Calculated properties

DFT (PBEsol) gives Ta4AuSiC2 (P-6m2, hexagonal) a density of states within about 0.2 eV of the Fermi energy of 0.462 states/eV per atom, a shear modulus (VRH average) of 92.70 GPa, a Young's modulus (Voigt–Reuss–Hill average) of 245.8 GPa, a single-crystal elastic constant C11 of 325.8 GPa, a single-crystal elastic constant C12 of 155.5 GPa and a single-crystal elastic constant C13 of 207.5 GPa.
r2SCAN meta-GGA gives Ta2MoW2CrN6 (C2/m, monoclinic) an average volume per atom of 10.0 Å³ per atom.
LAK predicts that RbCrSe2 (R-3m, rhombohedral) has a highest spin moment of any atom of 3.198 μ_B.
r²SCAN+SOC predicts that a neutral Ga vacancy in Ru3GaAl2 (Cmmm) (24-atom cell) has a density of states within about 0.4 eV of the Fermi energy of 0.895 states/eV per atom.
PET-OMat-S (machine-learned potential) gives the (10-10) surface of TlCoCl3 (P63/mmc) (5.9 Å film) a γ_surf of 0.05 J/m².
TPSS gives the (001) surface of NaLiTe (Pnma) (8.3 Å film) (remark: doubtful: it includes the strain energy of another functional's geometry) a γ_surf of 0.35 J/m².
DFT-LDA gives the (11-20) face of ScSnO2 (R-3m, rhombohedral) (film thickness 9.6 Å) a work function of 3.70 eV.
r2SCAN meta-GGA predicts that the (100) face of CoAl3 (P42/mnm, tetragonal) (film thickness 15.5 Å) has an average nearest-neighbor distance of 2.349 angstrom, a film thickness measured between the outermost atomic centers of 14.04 angstrom and a minimum distance between any two atoms of 2.302 angstrom.